DFT results

Calculations on NaCaAs (P4/nmm) with rev-vdW-DF2 yield an E_form of -0.90 eV atom⁻¹.